Calculated properties

NaLaSeS in C2/m by DFT-r2SCAN → directional harmonic mean hole mass ⟨1/mh*⟩⁻¹ 0.861 m₀, Γ-point frequency of the computational cell's topmost phonon branch 230.0 cm^-1, excess enthalpy over a mechanical mixture of R-3m NaLaSe2 and R-3m NaLaS2 5.726 meV per atom
CsRbAu2O4 in Amm2 by DFT-r2SCAN (remark: doubtful) → directional harmonic mean hole mass ⟨1/mh*⟩⁻¹ 2.146 m₀